First-principles data

DFT-LDA predicts that anatase TiO2 with 2 Y for Ti and 1 O vacancy in 16 formula units (lowest arrangement found, stress-free, space group Pm, the ideal anatase cell's axes a ≤ b) (remark: not checked against measurements; the anatase cell is probably only metastable; functionals disagree on whether it's polar; the cell is polar, so this may be a frozen ferroelectric's response; includes local shifts around the defects) has a formal-charge ionic polarization of 1.9 μC cm⁻².
optB88-vdW//rev-vdW-DF2 predicts that the reaction CH2NH* → CHNH* + H* on Al-terminated Al3Ti(110) (remark: not checked against measurements) has a ΔE$_{rxn}$ (species adsorbed separately) of 0.30 eV.